{"formula": "Sr3AsP", "sg": "P21/c", "xc": "HSE06", "calculated band gap [eV]": 1.1}
{"formula": "Ag4P3Se4", "sg": "P-1", "xc": "HSE06", "calculated band gap [eV]": 1.9}
{"formula": "AlTi2Te4", "sg": "C2/m", "xc": "HSE06", "calculated band gap [eV]": 0.2}
{"formula": "C7H7ClN2", "sg": "P-1", "xc": "HSE06", "calculated band gap [eV]": 4.5}